Computed values

## orthorhombic TiMo₂TaSi₄ (#25)
HSE06 hybrid DFT results
remark: doubtful: it includes the strain energy of another functional's geometry
heat of formation: -0.3 eV atom⁻¹

## C12H9NOS2 (P21/c)
r2SCAN meta-GGA results
remark: doubtful
average electron effective mass: 4.23 m_e